Simulation summary

At the strained cells' stresses (r2SCAN+rVV10) level, CsNbW2Se6 (No. 189) (temperature: 600, bands: hse06, carriers: electrons, doping: 19) shows a longitudinal elastic modulus (AMSET input) of 70 GPa.

At the r²SCAN level, NiAs-type vanadium monotelluride(10-12) shows an E_vac − E_VBM of 4.24 eV.

At the r²SCAN level, TiGeSi (Cmcm) shows a heat of formation of -0.47 eV per atom.

At the r2SCANh level, Ag2NiGa2Te5 (No. 5) shows a volume of 29.6 Å^3/atom.

According to r2SCAN+rVV10, Ta2WSi6 (No. 139) has a net magnetization of 0.00 Bohr magnetons per atom.

According to phonons alone in r2SCAN, at 300 K, YSc2Ti3B12 (No. 183) has a r2SCAN electron mean free path at 300 K, including any spin-orbit correction of 13.3 nm and a phonon contribution to the electrical resistivity at 300 K at the r2SCAN level, with any spin-orbit coupling (SOC) correction included of 11.87 μΩ cm.

At the r2SCAN+U level, Tl2Ni2(SO4)3 (No. 198) (temperature: 300) (remark: without scattering by spins) shows a phonon thermal conductivity κph in the direction where it is highest, from the Boltzmann equation with r2SCAN+U at 300 K of 0.83 W m⁻¹ K⁻¹, a directionally averaged isotopically pure lattice thermal conductivity κ_lat at 300 K from the Boltzmann transport equation with r²SCAN+U of 0.84 W m⁻¹ K⁻¹, a r2SCAN+U phonon thermal conductivity in the a direction at 300 K from Boltzmann transport theory of 0.83 W m⁻¹ K⁻¹, a lattice thermal conductivity along the b axis at 300 K (BTE, r2SCAN+U) of 0.83 W m⁻¹ K⁻¹ and a r²SCAN+U Boltzmann transport lattice thermal conductivity κ_lat along [001] at 300 K of 0.83 W m⁻¹ K⁻¹.

At the Boltzmann equation in r2SCAN level, NaDyF4 (No. 1) shows a proportion of κL due to wave-like phonon tunnelling at 300 K (Boltzmann equation, r2SCAN) of 23.00 %, an anisotropy factor κ_lat(max)/κ_lat(min) at T = 300 K from the BTE with the r2SCAN meta-GGA of 1.28, a lowest principal lattice thermal conductivity at 300 K from the phonon Boltzmann equation with r2SCAN force constants of 1.93 W m⁻¹ K⁻¹, a mean relative phonon linewidth at 300 K (r2SCAN) of 3.7 % and an avg. lattice thermal conductivity (LTC) at 300 K with the r2SCAN meta-GGA of 2.15 W m⁻¹ K⁻¹.